First-principles data

When brittle cleavage parallel to the (01-11) crystallographic plane of trigonal silica (SiO2) (P3121, #152) (α-quartz structure, with a stepped cut in a cell of 7.31 × 9.83 Å at 110°) is calculated with r2SCAN (remark: not checked against measurements; the slab may have begun to change phase, so it may depend on the thickness; the clean faces are a reconstruction, which may need heat to form; may depend on the slab's thickness; the indices depend on the axes' setting, which may be turned 180° about c from the usual one), the ideal work of separation to form two relaxed surfaces in the most favorable configuration found with r2SCAN is 2.29 J/m².
We ran ωB97M-V/SMD//B3LYP-D4 on water-induced W–O bond scission in aqueous WO2(OH)-OWO2OH (a molecular model of WO3) (+2 explicit H2O, pure H2O, hydrolysis) (remark: this method missed its lab check; includes the metal's uptake of water; the metal may hold too few waters; forms with a further bridge, which can be much lower, were left out) and found that its Gibbs free energy of the reactant complex relative to the separated reactants at 25 °C is -27.5 kJ mol⁻¹ and its relative Gibbs energy of the post-reaction complex (25 °C, separated reactants as zero) is -3.6 kJ mol⁻¹.
When Mg on B's site next to interstitial H in h-BN (P63/mmc) (at the measured lattice, charge +1, spin 1/2, about C1 symmetry, nucleus: N with 3 B at 1.44 to 1.46 Å, 2.42 Å from the atom with the most spin) is calculated with PBEsol on HSE06 geometries, the ¹⁴N isotropic hyperfine coupling constant is 5.41 MHz, the ¹⁴N anisotropic hyperfine constant b (A∥ = a + 2b) is 2.48 MHz, the ¹⁴N quadrupole coupling constant e²qQ/h is 0.25 MHz and the spin density integrated over the atom's Voronoi cell is 0.042 electrons.
When Cr_Si at the C core of the vacancy-type Frank partial in hexagonal silicon carbide (SiC) (P63mc, #186) (4H polytype, b = 1/4[0001], line direction ⟨11-20⟩, fault plane (0001), lowest-energy core found, one defect every 12.3 Å along the line) is calculated with r2SCAN, the Cr nearest-neighbour distance at the dislocation core (q = 0) is 1.90 Å, the Löwdin Q(Cr), core site, charge state 0 is 1.08 e, the Hirshfeld μ(Cr), core site, charge state 0 is 2.21 Bohr magnetons, the distance of the lowest-energy site from the dislocation core centre, charge state 0 is 2.3 Å and the percentage excess in Voronoi volume, in the pristine core, at its preferred site in charge state 0 is 10.4 %.
When a single Zr atom adsorbed on Hf(0001) is calculated with RPBE (remark: the same calculation in r2SCAN+rVV10 missed its lab check on barriers; the slab's magnetism may be an artefact), the hopping barrier along the easiest diffusion direction is 0.059 eV.
We ran harmonic transition-state theory on optB88-vdW//rev-vdW-DF2 on bond scission in adsorbed CH3CN yielding CH2CN* + H* on the Ni/Si termination of NiSi(010) (Miller indices for b < a < c) (remark: the same calculation in rev-vdW-DF2 missed its lab check on barriers) and found that its log10 of the rate constant of the forward reaction in s⁻¹ at 200 °C is 1.1, its log10 of the rate constant of the forward reaction in s⁻¹ at 300 °C is 3.0, its log10 of the rate constant of the forward reaction in s⁻¹ at 400 °C is 4.3, its log10 of the reverse rate constant in s⁻¹ at 300 °C, per site at unit coverages is 4.9 and its base-10 logarithm of the reactive sticking coefficient at 300 °C is -0.1.
When a single rhodium adatom at an A-type step, with its square microfacet, on Au(111) is calculated with transition-state theory on RPBE with r2SCAN+rVV10's prefactor (remark: the same calculation in r2SCAN+rVV10 missed its lab check on barriers; the adatom is metastable, as it's lower once it enters or rearranges the surface), the interlayer mass-transport rate per path, hopping mechanism, downward, at 25 °C is 790 s⁻¹, the interlayer mass-transport rate per path, hopping mechanism, downward, at 100 °C is 61000 s⁻¹, the interlayer mass-transport rate per path, hopping mechanism, downward, at 250 °C is 8.7e+06 s⁻¹ and the interlayer mass-transport rate per path, hopping mechanism, downward, at 400 °C is 1.4e+08 s⁻¹.
When the reaction (CH3)2NNH2* → N(CH3)2* + NH2* on Ir(111) precovered with 2.9 CH2CHCH2 per nm² (1.03 nm² cell) is calculated with RPBE//rev-vdW-DF2 (remark: the layer rearranges into a higher form than its reference, and a lower one may exist; the reactant is unbound in this method, so this means little), the activation energy from the adsorbed reactant is 0.40 eV.
When Rh migration by the vacancy mechanism in HfN (Fm-3m) (on Hf's site, paired with a vacancy of Hf) is calculated with optB86b-vdW on r2SCAN geometries (remark: not checked against measurements; activation energies built on it missed their lab check), the 3D migration barrier is 2.79 eV and the energy of the highest solute–vacancy exchange transition state above the lowest-energy solute–vacancy pair is 0.91 eV.
We ran ωB97M-V//ωB97X-D3(BJ) on gaseous Ti(NHtBu)(OMe)2 (name: (tert-butylamido)dimethoxotitanium) (remark: not checked against measurements; a ground state's spin is unsure) and found that its adiabatic EA is 0.02 eV.
We ran r2SCAN on a Zn atom (bonded to 4 O at 1.90 to 2.09 Å) in amorphous Ga-Zn mixed oxide with a molar Ga-to-Zn ratio of 2:1 (defect-free quenched configuration #8) (remark: such values missed their lab check; a learned potential made the glass) and found that its ⁶⁷Zn NMR quadrupolar coupling parameter C_Q is 25.3 MHz and its η (EFG) is 0.83.
We ran ωB97M-V/SMD//B3LYP-D4 with 12 explicit outer waters on the formation of [Ru(C3H2O4)(OH)(H2O)4]⁻ from [Ru(C3H2O4)(H2O)4] and H2O in aqueous solution with release of H⁺ (ligand, in any protonation state: malonate) (remark: this method missed its lab check; the method's mean absolute error on like measurements is 1.6 log units) and found that its acid ionization constant (pK_a) at 25 °C is 13.6 and its standard reaction Gibbs energy at 25 °C is 77.7 kJ mol⁻¹.
We ran PBE0-D3(BJ)/SMD//B3LYP-D4 on the Si(C2H5)(CH3)2-OSiH3 cluster (model of a silylated oxide or low-k film) undergoing Si-O bond scission by H3O⁺ acid hydrolysis in water (reactants plus 3 explicit H2O, etchant conc. 1 M, direct non-adduct route) (remark: this method missed its lab check; the change with temperature is unreliable; probably too high, as the hydronium must stay beside the bond) and found that its per-bond log10 TST rate (rate in s⁻¹) for 1 M etchant at T = 80 °C is -3.9 and its per-bond log10 TST rate (rate in s⁻¹) for 1 M etchant at T = 160 °C is -2.4.
We ran HSE06 on Au_Sn in rutile tin dioxide (ground-state configuration in each charge state) (remark: the supercell may bias an open shell's anisotropy; not checked against measurements) and found that its formation energy sensitivity to equibiaxial tensile strain in the (001) plane for the defect with charge 0, ∂E_form/∂ε is 55 meV/% and its slope of defect formation energy vs. axial tensile strain, uniaxial stress in the [100] direction, q = 0 is 11 meV/%.
We ran rev-vdW-DF2 on a 6-atom In cluster on monolayer MoTe2 (unreacted with the surface) (remark: the same calculation in r2SCAN+rVV10 missed its lab check) and found that its E(heaped or upright) − E(flat-lying) is 0.02 eV.
When W_Zr in monoclinic zirconia (P21/c, #14) (charge -1, spin 3/2, about C1 symmetry, nucleus: O with 2 Zr at 2.03 to 2.08 Å and 1 W at 2.06 Å, 2.06 Å from the atom with the most spin) is calculated with HSE06, the ¹⁷O A_iso is -0.23 MHz, the ¹⁷O dipolar hyperfine coupling T (A∥ = a_iso + 2T) is 1.82 MHz, the e²qQ/h for ¹⁷O is -1.42 MHz, the quadrupole asymmetry parameter is 0.89, the spin density integrated over the atom's Voronoi cell is 0.087 electrons and the p-projected spin magnetization within the atom's PAW sphere is 0.018 electrons.